{"formula": "CaAlAsO", "sg": "P6_3mc, hexagonal", "xc": "DFT-HSE06", "high-frequency dielectric constant": 5.68, "refraction index": 2.38, "linear birefringence": 0.389, "sub-gap reflectivity R": 0.167, "electronic polarisability [Å³ per formula unit]": 10.8}